Calculated properties

We ran DFT-PBEsol on a neutral Cu vacancy in hcp Cu (P63/mmc) (36-atom cell, from the pure elements) (remark: doubtful) and found that its E_form is 1.15 eV. Measurements on Cu (Fm-3m) find a vacancy formation energy of 1.17 eV (formation entropy assumed 1.5k, dilatometry and X-ray diffraction).
We ran DFT-PBE on the (110) surface plane of In (indium) (Im3̄m) (slab thickness = 8.1 Å) (remark: doubtful) and found that its DOS within ~0.2 eV of EF is 0.544 states/eV per atom.
We ran DFT-PBE on Ge₃PbSSeTe₂ (Pmm2) and found that its D_calc is 6.106 g/cm^3, its mean NN distance is 2.781 Å, its a-axis lattice constant is 4.117 Å, its b lattice parameter is 5.936 Å, its unit-cell edge length c is 8.805 Å and its average distance from Pb to its 6 nearest neighbors is 3.099 Å.
We ran PW91 on the (110) surface plane of Co₂IrNi (Pmmm) (slab thickness = 6.3 Å) (remark: not the ground state) and found that its magnetic moment is 1.22 μB/atom.
We ran DFT (r2SCAN) on a neutral Hf monovacancy (VHf) in HfN₃TiZr (Imm2) (calculated in a cell of 30 atoms) and found that its DOS within ~0.4 eV of EF is 0.263 states/eV per atom.
We ran BLYP on the (111) surface of cubic Ag2O (Pn-3m) (5.4 Å film) (remark: doubtful: it includes the strain energy of another functional's geometry) and found that its surface energy σ is 0.34 J m-2.
We ran MACE-MPA-0+D3(BJ) (machine-learned potential) on a neutral O monovacancy (VO) in HfO₂ (hafnium oxide) (P3̄m1) (supercell of 27 atoms, under oxygen-rich conditions) and found that its E_form is 5.61 eV.
When a neutral Te monovacancy (VTe) (site 7 of 7) in Mo₃SeTe₇W (P3m1) (calculated in a cell of 36 atoms) is calculated with r2SCAN+rVV10, the mean outward relaxation of the nearest neighbours around the defect is -0.233 Å and the max. displacement of host atoms is 0.268 Å.
When CsH₆KMn (F4̄3m) is calculated with DFT-PBEsol, the a-axis lattice constant is 8.492 Å, the D_calc is 2.527 g/cm^3, the mean NN distance is 1.956 Å and the separation of the closest pair of atoms is 1.647 Å.
When AlInO₃ (C2/m) is calculated with SevenNet-l3i5 (machine-learned potential), the atomic volume is 12.2 Å³ per atom.
When the (110) surface of MgCdSe2 (I-42d) (4.2 Å film) is calculated with PBE+D3(BJ), the electron affinity (EA) is 3.39 eV.
We ran DFT (r2SCAN) on BN (boron nitride) (P6̄m2) (remark: doubtful: it includes the strain energy of another functional's geometry) and found that its formation energy is -1.42 eV per atom. As measured, BN (phase not stated) has a formation enthalpy of -254.4 kJ/mol (298 K).